Calculated properties

| Compound | Space group | Case | Method | Remark | Result |
|---|---|---|---|---|---|
| indium gallium zinc oxide | R3m, rhombohedral | Sb replacing In, ordered host, 1×10²⁰ defects per cm³ in charge state +2, excluding free-carrier scattering | r2SCAN + T-matrix and Boltzmann transport | this method missed its lab check on dopants that give free carriers; the defect's scattering is probably a little low; the real, disordered material conducts heat much less well | mean phonon scattering rate at 0.5 THz due solely to defect-induced IFC changes 0.011 ns⁻¹; mean phonon scattering rate at 1 THz due solely to defect-induced IFC changes 0.15 ns⁻¹; mean phonon scattering rate at 1.5 THz due solely to defect-induced IFC changes 0.68 ns⁻¹; mean phonon scattering rate at 2 THz due solely to defect-induced IFC changes 2.5 ns⁻¹; mean phonon scattering rate at 3 THz due solely to defect-induced IFC changes 48 ns⁻¹; mean phonon scattering rate at 4 THz due solely to defect-induced IFC changes 67 ns⁻¹ |
| cubic diamond (carbon) | - | interstitial Na atom, defects of charge +1 at 1 × 10²⁰ cm⁻³, no scattering by free electrons or holes | PBEsol (partly with r2SCAN force constants) + T-matrix and Boltzmann transport | the same calculation in r2SCAN missed its lab check on dopants that give free carriers; from a small supercell, whose images affect the defect strongly | mean phonon scattering rate at 4 THz due solely to defect-induced IFC changes 1.0 ns⁻¹; mean phonon scattering rate at 6 THz due solely to defect-induced IFC changes 5.9 ns⁻¹; mean phonon scattering rate at 8 THz due solely to defect-induced IFC changes 22 ns⁻¹; mean phonon scattering rate at 12 THz due solely to defect-induced IFC changes 120 ns⁻¹; mean phonon scattering rate at 16 THz due solely to defect-induced IFC changes 160 ns⁻¹; mean phonon scattering rate at 24 THz due solely to defect-induced IFC changes 280 ns⁻¹ |
| α-Al2O3 | R-3c | interstitial N, charge -3, no free-carrier scattering, 1e20 defects/cm³ | PBEsol (partly with r2SCAN force constants) + T-matrix and Boltzmann transport | the same calculation in r2SCAN missed its lab check on dopants that give free carriers; the defect's scattering is probably a little low | mean phonon scattering rate at 2 THz due solely to defect-induced IFC changes 0.88 ns⁻¹; mean phonon scattering rate at 3 THz due solely to defect-induced IFC changes 5.5 ns⁻¹; mean phonon scattering rate at 4 THz due solely to defect-induced IFC changes 32 ns⁻¹; mean phonon scattering rate at 6 THz due solely to defect-induced IFC changes 260 ns⁻¹; mean phonon scattering rate at 8 THz due solely to defect-induced IFC changes 230 ns⁻¹; mean phonon scattering rate at 12 THz due solely to defect-induced IFC changes 260 ns⁻¹ |
| 4H-SiC | P63mc | F on C's site, 4H polytype, hexagonal (h) C site, charge +3, no free-carrier scattering, 1e20 defects/cm³ | r2SCAN + T-matrix and Boltzmann transport | this method missed its lab check on dopants that give free carriers; the defect's scattering is probably a little low; rough, as a distortion around the defect is nearly unstable | mean phonon scattering rate at 2 THz due solely to defect-induced IFC changes 0.75 ns⁻¹; mean phonon scattering rate at 3 THz due solely to defect-induced IFC changes 7.8 ns⁻¹; mean phonon scattering rate at 4 THz due solely to defect-induced IFC changes 230 ns⁻¹; mean phonon scattering rate at 6 THz due solely to defect-induced IFC changes 82 ns⁻¹; mean phonon scattering rate at 8 THz due solely to defect-induced IFC changes 66 ns⁻¹; mean phonon scattering rate at 12 THz due solely to defect-induced IFC changes 72 ns⁻¹ |
| magnesia | - | Ca replacing Mg, uncharged defects, concentration 1×10^20 cm^-3 | r2SCAN + T-matrix and Boltzmann transport | this method missed its lab check | mean phonon scattering rate at 2 THz due solely to defect-induced IFC changes 0.11 ns⁻¹; mean phonon scattering rate at 3 THz due solely to defect-induced IFC changes 0.55 ns⁻¹; mean phonon scattering rate at 4 THz due solely to defect-induced IFC changes 1.8 ns⁻¹; mean phonon scattering rate at 6 THz due solely to defect-induced IFC changes 9.6 ns⁻¹; mean phonon scattering rate at 8 THz due solely to defect-induced IFC changes 42 ns⁻¹; mean phonon scattering rate at 12 THz due solely to defect-induced IFC changes 130 ns⁻¹ |
| silicon | - | substitutional Au impurity, defects of charge +1 at 1 × 10²⁰ cm⁻³, no scattering by free electrons or holes | PBEsol (partly with r2SCAN force constants) + T-matrix and Boltzmann transport | the same calculation in r2SCAN missed its lab check on dopants that give free carriers; rough, as its electronic state depends on the k-points; the force constants are rough; sensitive to a small gap between the defect's levels | mean phonon scattering rate at 1 THz due solely to defect-induced IFC changes 61 ns⁻¹; mean phonon scattering rate at 1.5 THz due solely to defect-induced IFC changes 900 ns⁻¹; mean phonon scattering rate at 2 THz due solely to defect-induced IFC changes 130 ns⁻¹; mean phonon scattering rate at 3 THz due solely to defect-induced IFC changes 76 ns⁻¹; mean phonon scattering rate at 4 THz due solely to defect-induced IFC changes 120 ns⁻¹; mean phonon scattering rate at 6 THz due solely to defect-induced IFC changes 110 ns⁻¹ |
| zinc-blende AlAs | F-43m | Sb on Al's site, neutral, 1e20 defects/cm³ | PBEsol (partly with r2SCAN force constants) + T-matrix and Boltzmann transport | the same calculation in r2SCAN missed its lab check; from a small supercell, whose images affect the defect strongly | mean phonon scattering rate at 0.5 THz due solely to defect-induced IFC changes 0.29 ns⁻¹; mean phonon scattering rate at 1 THz due solely to defect-induced IFC changes 8.7 ns⁻¹; mean phonon scattering rate at 1.5 THz due solely to defect-induced IFC changes 290 ns⁻¹; mean phonon scattering rate at 2 THz due solely to defect-induced IFC changes 110 ns⁻¹; mean phonon scattering rate at 3 THz due solely to defect-induced IFC changes 59 ns⁻¹; mean phonon scattering rate at 4 THz due solely to defect-induced IFC changes 47 ns⁻¹ |
| germanium | - | substitutional Li impurity, charge state -3, off-site Li (interstitial–vacancy-like), free-carrier scattering neglected, defect concentration 1×10²⁰ cm⁻³ | r2SCAN + T-matrix and Boltzmann transport | this method missed its lab check on dopants that give free carriers; rough, as its electronic state depends on the k-points; rough, as an atom is too loosely held to be harmonic; sensitive to a small gap between the defect's levels | mean phonon scattering rate at 0.5 THz due solely to defect-induced IFC changes 0.34 ns⁻¹; mean phonon scattering rate at 1 THz due solely to defect-induced IFC changes 7.9 ns⁻¹; mean phonon scattering rate at 1.5 THz due solely to defect-induced IFC changes 87 ns⁻¹; mean phonon scattering rate at 2 THz due solely to defect-induced IFC changes 120 ns⁻¹; mean phonon scattering rate at 3 THz due solely to defect-induced IFC changes 100 ns⁻¹; mean phonon scattering rate at 4 THz due solely to defect-induced IFC changes 150 ns⁻¹ |
| zinc(II) oxide | - | interstitial Cu atom, defects of charge +1 at 1 × 10²⁰ cm⁻³, no scattering by free electrons or holes | r2SCAN + T-matrix and Boltzmann transport | this method missed its lab check on dopants that give free carriers; the defect's scattering is probably a little low | mean phonon scattering rate at 1.5 THz due solely to defect-induced IFC changes 32 ns⁻¹; mean phonon scattering rate at 2 THz due solely to defect-induced IFC changes 32 ns⁻¹; mean phonon scattering rate at 3 THz due solely to defect-induced IFC changes 75 ns⁻¹; mean phonon scattering rate at 4 THz due solely to defect-induced IFC changes 76 ns⁻¹ |
| indium(III) phosphide | - | As replacing P, uncharged defects, concentration 1×10^20 cm^-3 | HSE06 (partly with r2SCAN force constants) + T-matrix and Boltzmann transport | the same calculation in r2SCAN missed its lab check | mean phonon scattering rate at 0.5 THz due solely to defect-induced IFC changes 0.00052 ns⁻¹; mean phonon scattering rate at 1 THz due solely to defect-induced IFC changes 0.014 ns⁻¹; mean phonon scattering rate at 1.5 THz due solely to defect-induced IFC changes 0.20 ns⁻¹; mean phonon scattering rate at 2 THz due solely to defect-induced IFC changes 3.8 ns⁻¹; mean phonon scattering rate at 3 THz due solely to defect-induced IFC changes 3.7 ns⁻¹ |
| beta-gallia | - | interstitial Li atom, defects of charge +1 at 1 × 10²⁰ cm⁻³, no scattering by free electrons or holes | PBEsol (partly with r2SCAN force constants) + T-matrix and Boltzmann transport | the same calculation in r2SCAN missed its lab check on dopants that give free carriers; the defect's scattering is probably a little low; the longest shear waves are probably too slow | mean phonon scattering rate at 1 THz due solely to defect-induced IFC changes 0.28 ns⁻¹ |
| bixbyite indium sesquioxide | - | interstitial Cu atom, defects of charge +1 at 1 × 10²⁰ cm⁻³, no scattering by free electrons or holes | HSE06 (partly with r2SCAN force constants) + T-matrix and Boltzmann transport | the same calculation in r2SCAN missed its lab check on dopants that give free carriers; the defect's scattering is probably a little low | mean phonon scattering rate at 0.5 THz due solely to defect-induced IFC changes 0.35 ns⁻¹; mean phonon scattering rate at 1 THz due solely to defect-induced IFC changes 8.0 ns⁻¹; mean phonon scattering rate at 1.5 THz due solely to defect-induced IFC changes 77 ns⁻¹; mean phonon scattering rate at 2 THz due solely to defect-induced IFC changes 200 ns⁻¹; mean phonon scattering rate at 3 THz due solely to defect-induced IFC changes 99 ns⁻¹; mean phonon scattering rate at 4 THz due solely to defect-induced IFC changes 72 ns⁻¹ |